With r2SCAN+rVV10, we obtain for orthorhombic SnWO₅ (Cmcm, orthorhombic) an energy of formation of -2.04 eV/atom. Calculations on monoclinic WIr₃Si₄ (C2/m, monoclinic) with DFT-r2SCAN yield a volume of 14.2 Å³/atom. Calculations on orthorhombic Cr₆Ga₂GeCN₂ (Cmcm, orthorhombic) (double counting: fixed, bands: pbesol, kelvin: 600) with PBEsol+DMFT at 600 K with a fixed double counting yield a magnetic ions' share of the states at the poorer edge of the gap by DMFT, taken as 0 if there is no gap or a wide band sets it of 0.00 %. With DFT-r2SCAN, we obtain for monoclinic WGa (C2/m, monoclinic) a volume of 18.2 Å³/atom.